Calculations on In5GaSe5S (space group Cm) with PET-OMat-S+D3(BJ) (machine-learned potential) yield a bulk elastic modulus of 28 GPa.

With PET-OMAD-S (machine-learned potential), we obtain for orthorhombic Ta2NbCN2 (space group #38) a bulk elastic modulus of 287 GPa.

With DFT (PBE), we obtain for cubic Li3Cd (space group #221) a bulk elastic modulus of 22 GPa.

Calculations on monoclinic TiMo6 (space group #12) with EAM (force field) yield a bulk elastic modulus of 227 GPa.

With MACE-MPA-0 (machine-learned potential), we obtain for monoclinic MgSiO3 (magnesium metasilicate) (space group #12) a bulk elastic modulus of 170 GPa. In the lab, MgSiO3 (akimotoite) shows a bulk modulus of 212 GPa (adiabatic).

Calculations on rhombohedral Y4AlGaN6 (space group #146) with PET-OMat-S+D3(BJ) (machine-learned potential) yield a bulk elastic modulus of 124 GPa.

Calculations on tetragonal MnCrFe8B4Si2 (space group #87) with PET-OMat-S (machine-learned potential) yield a bulk elastic modulus of 192 GPa.

With PET-MAD-S 1.6 (machine-learned potential), we obtain for tetragonal Cd2SeS (space group #115) a bulk elastic modulus of 54 GPa.

Calculations on trigonal HgZnSe2 (space group #156) with SevenNet-l3i5 (machine-learned potential) yield a bulk elastic modulus of 47 GPa.

With SevenNet-l3i5 (machine-learned potential), we obtain for rhombohedral Hf3Zr2C5 (space group #166) a bulk elastic modulus of 231 GPa.

Calculations on hexagonal Sc4InGa (space group #187) with MACE-MPA-0 (machine-learned potential) yield a bulk elastic modulus of 68 GPa.

With EAM (force field), we obtain for orthorhombic CoPd2Ni (space group #47) a bulk elastic modulus of 174 GPa.

Calculations on monoclinic Ga2AlSbAs2 (space group #5) with MACE-MPA-0 (machine-learned potential) yield a bulk elastic modulus of 58 GPa.

Calculations on monoclinic SrCaZn4P4 (space group #12) with DFT (PBEsol) yield a bulk elastic modulus of 73 GPa.

With DFT (PBE), we obtain for normal spinel magnesium orthostannate a bulk elastic modulus of 140 GPa.

With PET-MAD-S 1.6 (machine-learned potential), we obtain for trigonal Pb3SSeTe (space group #156) a bulk elastic modulus of 47 GPa.

Calculations on rhombohedral CdZrO3 (cadmium zirconate) (space group #155) with MACE-MPA-0 (machine-learned potential) yield a bulk elastic modulus of 129 GPa.

With DFT (PBEsol), we obtain for orthorhombic WTiO4 (space group #31) a bulk elastic modulus of 245 GPa.

With MACE-MPA-0 (machine-learned potential), we obtain for monoclinic RuCoGeSi (space group #4) a bulk elastic modulus of 188 GPa.

Calculations on orthorhombic InGaPAs (space group #25) with PET-MAD-S 1.6+D3(BJ) (machine-learned potential) yield a bulk elastic modulus of 67 GPa.

With PET-MAD-S 1.6 (machine-learned potential), we obtain for orthorhombic TiPtSi2 (space group #31) a bulk elastic modulus of 157 GPa.

Calculations on HfTi2VO8 (space group Cm) with PET-OMat-S+D3(BJ) (machine-learned potential) yield a bulk elastic modulus of 158 GPa.

With DFT (r2SCAN), we obtain for B1 lead sulfide a bulk elastic modulus of 57 GPa. In experiments on PbS (Fm-3m), the bulk modulus is 59.3 GPa (galena).

Calculations on rhombohedral AgCrSeTe (space group #160) with PET-OMat-S (machine-learned potential) yield a bulk elastic modulus of 43 GPa.

Calculations on rhombohedral ScSbSe2Te (space group #160) with PET-OMAD-S+D3(BJ) (machine-learned potential) yield a bulk elastic modulus of 50 GPa.

With SevenNet-0 (machine-learned potential), we obtain for rhombohedral K2Na3CuSb2 (space group #160) a bulk elastic modulus of 16 GPa.

Calculations on trigonal MgCdZn2O4 (space group #156) with MACE-MPA-0 (machine-learned potential) yield a bulk elastic modulus of 110 GPa.

Calculations on orthorhombic In2Al2P3As (space group #25) with GFN1-xTB (tight binding) yield a bulk elastic modulus of 68 GPa.

With DFT (r2SCAN), we obtain for orthorhombic Hg2ZnTe3 (space group #44) a bulk elastic modulus of 43 GPa.

With DFT (PBEsol), we obtain for trigonal PbSn2SSe2 (space group #164) a bulk elastic modulus of 57 GPa.

Calculations on cubic CsRbKCrF6 (space group #216) with DFT (PBEsol) yield a bulk elastic modulus of 41 GPa.

With MACE-MPA-0 (machine-learned potential), we obtain for trigonal AuCu3Sn4 (space group #164) a bulk elastic modulus of 71 GPa.